DFT results

rev-vdW-DF2 with spin-orbit coupling run on monolayer boron phosphide on a polar monolayer of CuInP2Se6, 2×2 on 1×1 cells, the polar layer strained to fit, the polar layer's dipole away from boron phosphide, which lies on its side without the Cu (remark: not checked against measurements) finished: minus the ionization energy referenced to the upper vacuum level, at K of the folded supercell zone = -5.323 eV, fraction of the VBM state localized on layer 1 from the bottom = 9 %, fraction of the VBM state localized on layer 2 from the bottom = 91 %, CBM at Γ of the folded supercell Brillouin zone, referenced to the top vacuum level = -4.840 eV, proportion of the conduction-band-edge state localised in layer 1 from the bottom = 98 %, proportion of the conduction-band-edge state localised in layer 2 from the bottom = 2 %
HSE06 on r²SCAN+rVV10 geometries run on bilayer of GaSe-type GaInS2 (S-In-Ga-S from the bottom) on SnS2 in AbC BccB stacking, stacking sequence read from the bottom up, capital letters denote anions, lattice-matched by strain (remark: not checked against measurements) finished: E_VBM − E_vac (top-side vacuum, k at 0.28 of Γ→K) = -6.623 eV, fraction of the VBM state localized on layer 1 from the bottom = 14 %, fraction of the VBM state localized on layer 2 from the bottom = 86 %, CB edge position (M point) vs. top vacuum level = -4.560 eV, proportion of the conduction-band-edge state localised in layer 1 from the bottom = 98 %, proportion of the conduction-band-edge state localised in layer 2 from the bottom = 2 %
rev-vdW-DF2 with spin-orbit coupling run on van der Waals stack of two oppositely oriented CdCl2 monolayers in the AbC AcB arrangement, stacking notation starts at the bottom, capitals mark anions (remark: not checked against measurements) finished: energy of the valence band top at the Gamma point measured from the vacuum level above = -8.078 eV, fraction of the VBM state localized on layer 1 from the bottom = 45 %, fraction of the VBM state localized on layer 2 from the bottom = 55 %, EC(Γ) − E_vac,top = -4.475 eV, proportion of the conduction-band-edge state localised in layer 1 from the bottom = 51 %, proportion of the conduction-band-edge state localised in layer 2 from the bottom = 49 %
rev-vdW-DF2 run on bilayer of GaSe-type Ga2SeTe (Se-Ga-Ga-Te from the bottom) in AbbA BaaB stacking, stacking notation starts at the bottom, capitals mark anions (remark: not checked against measurements) finished: E_VBM − E_vac (top side) = -4.981 eV, E_CBM w.r.t. the vacuum above the top surface = -4.167 eV
r²SCAN+rVV10 run on bilayer of boron phosphide on MoSSe (S-Mo-Se from the bottom) in AbA Bc stacking, stacking sequence read from the bottom up, capital letters denote anions, lattice-matched by strain (remark: not checked against measurements) finished: valence band maximum at the K point with respect to the top-surface vacuum level = -5.372 eV, fraction of the VBM state localized on layer 1 from the bottom = 2 %, fraction of the VBM state localized on layer 2 from the bottom = 98 %, K-point conduction-band minimum (CBM) measured from the upper-surface vacuum level = -4.294 eV, proportion of the conduction-band-edge state localised in layer 1 from the bottom = 9 %, proportion of the conduction-band-edge state localised in layer 2 from the bottom = 91 %
optB86b-vdW run on a bilayer of PtSSe (S-Pt-Se from the bottom) on PtSSe (Se-Pt-S from the bottom) in AcB CbA stacking, sites lettered from the bottom, anions in capitals (remark: not checked against measurements) finished: E_VBM − E_vac (top side) = -5.245 eV, E_CBM w.r.t. the vacuum above the top surface = -4.448 eV
rev-vdW-DF2 run on bilayer ZnBr2 on SnSe2 (CdI2-type, parallel, AbC BcA), stacking sequence read from the bottom up, capital letters denote anions, lattice-matched by strain (remark: not checked against measurements) finished: E_VBM − E_vac (top side) = -5.964 eV, E_CBM w.r.t. the vacuum above the top surface = -5.344 eV
r²SCAN+rVV10 run on NbOI2-structured NbOI2 in the monolayer limit, biaxial strain of +4%, optimized from a polar starting geometry (remark: not checked against measurements) finished: valence band maximum relative to the vacuum above (at X) = -5.494 eV, Y-point conduction-band minimum (CBM) measured from the upper-surface vacuum level = -4.122 eV
r²SCAN+rVV10 run on single SnS2 sheet on a polar monolayer In2Te3 substrate of the α-In2Se3 structure type, 30°-twisted 2×2-on-√3×√3 heterostructure, misfit strain in the polar layer, its tetrahedral side in contact, its dipole directed toward SnS2 (remark: not checked against measurements; rough, as the gap is nearly or fully closed) finished: valence band maximum relative to the vacuum above (at 0.40 of the way from Γ to K in the supercell's folded zone) = -5.180 eV, fraction of the VBM state localized on layer 1 from the bottom = 100 %, fraction of the VBM state localized on layer 2 from the bottom = 0.00 %, CBM at Γ of the folded supercell Brillouin zone, referenced to the top vacuum level = -5.234 eV, proportion of the conduction-band-edge state localised in layer 1 from the bottom = 1 %, proportion of the conduction-band-edge state localised in layer 2 from the bottom = 99 %
optB86b-vdW run on bilayer of H-MoSTe (S-Mo-Te from the bottom) in AbA BaB stacking, stacking notation starts at the bottom, capitals mark anions (remark: not checked against measurements; rough, as the gap is nearly or fully closed) finished: E_VBM − E_vac (top side) = -3.486 eV, E_CBM w.r.t. the vacuum above the top surface = -3.479 eV
HSE06 on r²SCAN+rVV10 geometries run on 4-layer GaS with AbbA CaaC AccA CbbC stacking, stacking notation starts at the bottom, capitals mark anions (remark: not checked against measurements) finished: energy of the valence band top at the Gamma point measured from the vacuum level above = -6.280 eV, fraction of the VBM state localized on layer 1 from the bottom = 14 %, fraction of the VBM state localized on layer 2 from the bottom = 36 %, fraction of the VBM state localized on layer 3 from the bottom = 36 %, fraction of the VBM state localized on layer 4 from the bottom = 14 %, CB edge position (M point) vs. top vacuum level = -3.732 eV
rev-vdW-DF2 run on an antiparallel bilayer of H-WTe2 on PtS2 in AbC AcA stacking, sites lettered from the bottom, anions in capitals, strained to a common lattice (remark: not checked against measurements) finished: E_VBM − E_vac (top side) = -4.921 eV, E_CBM w.r.t. the vacuum above the top surface = -4.247 eV
rev-vdW-DF2 run on AbC AbC-stacked ZrSSe/PtSe2 heterobilayer with ZrSSe on top, ordered S-Zr-Se from the bottom, stacking sequence read from the bottom up, capital letters denote anions, lattice-matched by strain (remark: not checked against measurements) finished: E_VBM − E_vac (top side) = -5.818 eV, E_CBM w.r.t. the vacuum above the top surface = -5.398 eV
rev-vdW-DF2 run on AbC AbC-stacked PtSSe/HfS2 heterobilayer with PtSSe on top, ordered S-Pt-Se from the bottom, stacking sequence read from the bottom up, capital letters denote anions, lattice-matched by strain (remark: not checked against measurements) finished: E_VBM − E_vac (top side) = -5.541 eV, E_CBM w.r.t. the vacuum above the top surface = -4.795 eV
rev-vdW-DF2 run on parallel-aligned GaSe homobilayer with AbbA-BccB stacking order, biaxially strained by -4%, stacking written from the bottom layer up, anion sites capitalized (remark: not checked against measurements) finished: E_VBM − E_vac (top side) = -5.895 eV, E_CBM w.r.t. the vacuum above the top surface = -3.874 eV
DFT (LDA) run on bilayer of BiTeBr (Br-Bi-Te from the bottom) on BiTeBr (Te-Bi-Br from the bottom) in AbC AcB stacking, stacking notation starts at the bottom, capitals mark anions (remark: not checked against measurements) finished: E_VBM − E_vac (top side) = -5.820 eV, E_CBM w.r.t. the vacuum above the top surface = -4.370 eV
optB86b-vdW run on parallel bilayer of Sb2Te3 in AbCaB AbCaB stacking, stacking notation starts at the bottom, capitals mark anions (remark: not checked against measurements) finished: E_VBM − E_vac (top side) = -4.887 eV, E_CBM w.r.t. the vacuum above the top surface = -4.408 eV
rev-vdW-DF2 run on bilayer ZnBr2 of CdI2 type with parallel layers in AbC/BcA stacking, stacking notation starts at the bottom, capitals mark anions (remark: not checked against measurements) finished: E_VBM − E_vac (top side) = -7.123 eV, E_CBM w.r.t. the vacuum above the top surface = -3.953 eV
HSE06 on r²SCAN+rVV10 geometries run on few-layer MoS2 (N = 6) with AbA BcB CaC BcB AbA BcB stacking, stacking notation starts at the bottom, capitals mark anions (remark: not checked against measurements) finished: energy of the valence band top at the Gamma point measured from the vacuum level above = -5.727 eV, fraction of the VBM state localized on layer 1 from the bottom = 3 %, fraction of the VBM state localized on layer 2 from the bottom = 20 %, fraction of the VBM state localized on layer 3 from the bottom = 39 %, fraction of the VBM state localized on layer 4 from the bottom = 27 %, fraction of the VBM state localized on layer 5 from the bottom = 9 %
rev-vdW-DF2 with spin-orbit coupling run on parallel bilayer of GaSe-type AlSe on HfSe2 in AbC AbbA stacking, stacking sequence read from the bottom up, capital letters denote anions, lattice-matched by strain (remark: not checked against measurements) finished: energy of the valence band top at the Gamma point measured from the vacuum level above = -5.423 eV, fraction of the VBM state localized on layer 1 from the bottom = 100 %, fraction of the VBM state localized on layer 2 from the bottom = 0.00 %, CB edge position (M point) vs. top vacuum level = -5.080 eV, proportion of the conduction-band-edge state localised in layer 1 from the bottom = 99 %, proportion of the conduction-band-edge state localised in layer 2 from the bottom = 1 %
HSE06 on r²SCAN+rVV10 geometries run on an α-In2Se3-type monolayer of In2SSe2 (S-In-Se-In-Se from the bottom), relaxed from a polar start, fourfold metal below and sixfold above (remark: not checked against measurements; another form is lower than the polar one) finished: valence band maximum at 0.26 of the way from Γ to M relative to the upper vacuum level = -6.867 eV, EC(Γ) − E_vac,top = -5.604 eV
rev-vdW-DF2 run on a bilayer of α-In2Se3-type In2S3 (fourfold side up) on α-In2Se3-type In2S3 (fourfold side down) in AbBcA BaCcB stacking, under a vertical pressure of 8 GPa, sites lettered from the bottom, anions in capitals (remark: not checked against measurements; a layer's own planes slip at some shifts, so it may keep its form only by symmetry) finished: E_VBM − E_vac (top side) = -5.027 eV, E_CBM w.r.t. the vacuum above the top surface = -4.645 eV
DFT (LDA) run on an α-In2Se3-type monolayer of Al2SSe2 (S-Al-Se-Al-Se from the bottom), the polar form is the one with its fourfold metal below, in the reversed form with its fourfold metal above, on the polar form's lattice (remark: not checked against measurements) finished: E_VBM − E_vac (top side) = -4.948 eV, E_CBM w.r.t. the vacuum above the top surface = -3.245 eV
rev-vdW-DF2 with spin-orbit coupling run on vdW heterojunction of 1L MgCl2 on 1L ZrS2 with antiparallel AbC-BaC stacking order, stacking sequence read from the bottom up, capital letters denote anions, lattice-matched by strain (remark: not checked against measurements) finished: energy of the valence band top at the Gamma point measured from the vacuum level above = -6.455 eV, fraction of the VBM state localized on layer 1 from the bottom = 100 %, fraction of the VBM state localized on layer 2 from the bottom = 0.00 %, CB edge position (M point) vs. top vacuum level = -5.420 eV, proportion of the conduction-band-edge state localised in layer 1 from the bottom = 100 %, proportion of the conduction-band-edge state localised in layer 2 from the bottom = 0.00 %
rev-vdW-DF2 with spin-orbit coupling run on bilayer of ZrSSe (S-Zr-Se from the bottom) on ZrSSe (Se-Zr-S from the bottom) in AcB CbA stacking, stacking notation starts at the bottom, capitals mark anions (remark: not checked against measurements) finished: energy of the valence band top at the Gamma point measured from the vacuum level above = -5.872 eV, fraction of the VBM state localized on layer 1 from the bottom = 50 %, fraction of the VBM state localized on layer 2 from the bottom = 50 %, CB edge position (M point) vs. top vacuum level = -5.534 eV, proportion of the conduction-band-edge state localised in layer 1 from the bottom = 50 %, proportion of the conduction-band-edge state localised in layer 2 from the bottom = 50 %
HSE06 on r²SCAN+rVV10 geometries run on 6-layer stack of BN in Ab Bc Ab Ca Bc Ca stacking, stacking notation starts at the bottom, capitals mark anions (remark: not checked against measurements) finished: E_VBM − E_vac (top-side vacuum, k at 0.95 of Γ→K) = -6.556 eV, fraction of the VBM state localized on layer 1 from the bottom = 0.00 %, fraction of the VBM state localized on layer 2 from the bottom = 0.00 %, fraction of the VBM state localized on layer 3 from the bottom = 0.00 %, fraction of the VBM state localized on layer 4 from the bottom = 8 %, fraction of the VBM state localized on layer 5 from the bottom = 76 %
r²SCAN+rVV10 run on bilayer of WSiGeN4 (N-Si-N-W-N-Ge-N from the bottom) on MoSi2N4 in AbBcBbA CaAbAaC stacking, stacking sequence read from the bottom up, capital letters denote anions, lattice-matched by strain (remark: not checked against measurements) finished: energy of the valence band top at the Gamma point measured from the vacuum level above = -5.692 eV, fraction of the VBM state localized on layer 1 from the bottom = 2 %, fraction of the VBM state localized on layer 2 from the bottom = 98 %, K-point conduction-band minimum (CBM) measured from the upper-surface vacuum level = -4.383 eV, proportion of the conduction-band-edge state localised in layer 1 from the bottom = 100 %, proportion of the conduction-band-edge state localised in layer 2 from the bottom = 0.00 %
r²SCAN+rVV10 run on single PtS2 sheet on a polar monolayer Ga2Te3 substrate of the α-In2Se3 structure type, 30°-twisted 2×2-on-√3×√3 heterostructure, misfit strain in the polar layer, its tetrahedral side in contact, its dipole directed toward PtS2 (remark: not checked against measurements; rough, as the gap is nearly or fully closed) finished: valence band maximum relative to the vacuum above (at 0.47 of the way from Γ to K in the supercell's folded zone) = -4.696 eV, fraction of the VBM state localized on layer 1 from the bottom = 100 %, fraction of the VBM state localized on layer 2 from the bottom = 0.00 %, CBM vs. the upper vacuum level, at the folded-zone M point of the supercell = -4.644 eV, proportion of the conduction-band-edge state localised in layer 1 from the bottom = 4 %, proportion of the conduction-band-edge state localised in layer 2 from the bottom = 96 %
optB86b-vdW run on bilayer of GaSe-type Ga2SSe (Se-Ga-Ga-S from the bottom) on GaS in AbbA CaaC stacking, stacking sequence read from the bottom up, capital letters denote anions, lattice-matched by strain (remark: not checked against measurements) finished: E_VBM − E_vac (top side) = -6.152 eV, E_CBM w.r.t. the vacuum above the top surface = -4.327 eV
DFT (LDA) run on bilayer ZnCl2 on PtS2 (CdI2-type, parallel, AbC BcA), stacking sequence read from the bottom up, capital letters denote anions, lattice-matched by strain (remark: not checked against measurements) finished: E_VBM − E_vac (top side) = -6.319 eV, E_CBM w.r.t. the vacuum above the top surface = -4.570 eV
optB86b-vdW run on bilayer of GaSe-type Ga2SSe (Se-Ga-Ga-S from the bottom) on ZrS2 in AbC BaaB stacking, stacking sequence read from the bottom up, capital letters denote anions, lattice-matched by strain (remark: not checked against measurements) finished: E_VBM − E_vac (top side) = -6.243 eV, E_CBM w.r.t. the vacuum above the top surface = -5.689 eV
DFT (LDA) run on AlGaSeTe2 monolayer of the α-In2Se3 structure type, stacked Te-Al-Se-Ga-Te upward from the bottom, polarization-flipped form with the fourfold metal on top, at the lattice of the polar form with the fourfold metal at the bottom (remark: not checked against measurements; the polar form is unstable) finished: E_VBM − E_vac (top side) = -4.392 eV, E_CBM w.r.t. the vacuum above the top surface = -3.748 eV